First-principles data

According to r2SCAN+rVV10, R-3m Sb(0001) on Pmmn Cu3Sn(021) has a work of separation of 0.76 J/m^2, a d$_{min}$ (film–substrate) of 2.58 angstrom and a work function of Sb minus that of Cu$_3$Sn of -0.44 eV. According to r2SCAN+rVV10, the Mg (0001)/LiF (110) (rock salt structure) interface (remark: this method failed a lab check: a work of adhesion's change between two substrates) has a work of separation of 0.44 J/m^2, an adhesion energy W$_{ad}$ (capped at twice the metal's surface energy) of 0.44 J/m^2 and a contact angle of 110 degrees. At the r2SCAN+rVV10 level, Pnnm CaCl2(100) on F-43m BeTe(110) shows a work of separation of 0.48 J/m^2, a d$_{min}$ (film–substrate) of 2.00 angstrom and a potential step due to the interface dipole of 0.23 eV. At the r2SCAN+rVV10 with HSE06 band edges level, the zinc-blende BeTe (110)/cubic GaAs (110) heterointerface (remark: this method missed its lab check) shows a CBM of BeTe relative to GaAs of 0.72 eV. According to DFT (r2SCAN), NiSi on 3C-SiC(110) has an interface energy of 2.38 J/m^2. According to r2SCAN+rVV10, Pnnm FeSe2(010) on Pmn21 Te2SO7(010) has a work of separation of 0.28 J/m^2, a d$_{min}$ (film–substrate) of 2.12 angstrom and a potential step due to the interface dipole of 0.21 eV. According to DFT (r2SCAN), the LaIr$_2$/BP (001) interface has an interface energy of 0.46 J/m^2. At the r2SCAN+rVV10 level, Fm-3m Al(111) on P63/mmc MoS2(0001) (remark: this method failed a lab check: work of separation) shows a work of separation of 0.48 J/m^2. According to a dielectric-dependent hybrid with spin–orbit coupling, the β-(Al$_{0.75}$Ga$_{0.25}$)$_2$O$_3$/β-Al$_{1.5}$In$_{0.25}$Ga$_{0.25}$O$_3$ heterojunction, coherently strained to (−201)-oriented β-Al$_{1.5}$In$_{0.25}$Ga$_{0.25}$O$_3$ (remark: this method failed a lab check: barrier for holes) has a VBM of β-(Al0.75Ga0.25)2O3 relative to β-Al1.5In0.25Ga0.25O3 of -0.267 eV. At the DFT (r2SCAN) level, crystalline Hf$_3$TaC$_4$ on amorphous HfO$_2$, with 7 O/nm² at the interface (remark: a learned potential made the glass; this method failed its lab check) shows an eWF of 3.528 eV. At the r2SCAN with HSE06 band edges level, the ZrNi$_3$/AlGaN$_2$ (000-1) interface (remark: this method failed its lab check) shows a φ$_{Bn}$ of 1.81 eV and a φ$_{Bp}$ of 2.38 eV. According to r2SCAN with HSE06 band edges, largely disordered CuMg on amorphous HfO$_2$, with 7 O/nm² at the interface (remark: a learned potential made the glass; doubtful) has a φ$_{Bp}$ of 4.215 eV.